Computed values

crystal & system & functional & remark & thermodynamically stable charge state at EF = E_VBM of monoclinic HfO2 [e] & equilibrium charge state q for EF at the monoclinic HfO2 CBM [e] \\
\hline
Si on Hf's site near the interface of monoclinic HfO2(001) on amorphous SiO2 & interface 1 + 1.3 Å into m-HfO2, 7 oxygen neighbours & TASK & one site in one model; shallow levels aren't counted & 2 & -2 \\